DFT results

Within r2SCAN meta-GGA, an O atom (bonded to 2 Ga and 1 Zn; 3.19 Å from the defect) at an O vacancy (charge +2; the missing O was bonded to 1 In, 1 Ga and 1 Zn; nearest metals Zn at 2.5 Å, In at 2.8 Å, Ga at 2.9 Å, Ga at 3.2 Å and Zn at 3.3 Å) in amorphous In-Ga-Zn oxide (In:Ga:Zn = 1:2:1) (remark: such values missed their lab check; a learned potential made the glass) is found to have a quadrupole coupling C_Q of ¹⁷O of 3.77 MHz and a field-gradient asymmetry η of 0.68. Within LAK on r²SCAN geometries, an O atom (bonded to 1 In and 2 Ga; 1.67 Å from the defect) at interstitial H (charge -1; as a hydroxyl; nearest metals Ga at 2.4 Å, In at 2.6 Å, Ga at 2.7 Å, Ga at 2.8 Å and Ga at 3.1 Å) in amorphous InGaO_x (In/Ga = 1/2) (remark: such values missed their lab check; a learned potential made the glass; metals trap two of the electrons, and in HSE06 such forms are almost never as stable as charge +1; includes a lasting rearrangement of the glass) is found to have a quadrupole coupling C_Q of ¹⁷O of -3.64 MHz. An O atom (bonded to 4 In; 3.38 Å from the defect) at an O vacancy with one H 2.4 Å away (charge -1; as H on metal; the missing O was bonded to 1 In, 1 Ga and 2 Zn; the metals nearest to the vacant site are In at 1.7 Å, In at 1.9 Å, Ga at 2.5 Å, In at 2.5 Å and In at 3.4 Å) in amorphous indium gallium zinc oxide with an atomic ratio of In:Ga:Zn = 3:2:1 was studied in r2SCAN meta-GGA (remark: such values missed their lab check; a learned potential made the glass; it may ionize in a larger cell; metals trap two of the electrons, and in HSE06 such forms are almost never as stable as charge +1), where its quadrupole coupling C_Q of ¹⁷O equals -1.33 MHz and its field-gradient asymmetry η equals 0.46. An O atom (bonded to 2 In and 1 Ga; 3.06 Å from the defect) at an O vacancy with one H 3.6 Å away (charge -1; as H on metal; the missing O was bonded to 3 In; the metals nearest to the vacant site are Ga at 1.7 Å, In at 1.7 Å, In at 2.3 Å, In at 3.1 Å and In at 3.1 Å) in amorphous indium gallium zinc oxide with an atomic ratio of In:Ga:Zn = 3:1:1 was studied in r2SCAN meta-GGA (remark: such values missed their lab check; a learned potential made the glass; it may ionize in a larger cell; metals trap two of the electrons, and in HSE06 such forms are almost never as stable as charge +1), where its quadrupole coupling C_Q of ¹⁷O equals 4.94 MHz and its field-gradient asymmetry η equals 0.72.